Calculated properties

Task: estimate the HLE17 result for Zr5TaSb2 (C2/c).
Answer: density of electronic states g(E) within roughly 0.4 eV on either side of the Fermi level 0.932 states/eV per atom

Q: What does DFT-HSE06 give for Al₄CuRh₃ (Pmmm)?
A: The density of electronic states g(E) within roughly 0.4 eV on either side of the Fermi level is 0.292 states/eV per atom.

Q: What does DFT-HSE06 give for AuBi₄Pd₂ (R3̄m)?
A: The density of electronic states g(E) within roughly 0.4 eV on either side of the Fermi level is 0.335 states/eV per atom.

Q: What does DFT-r2SCAN give for AgIn₅Y (P4/mmm)?
A: The density of electronic states g(E) within roughly 0.4 eV on either side of the Fermi level is 0.391 states/eV per atom.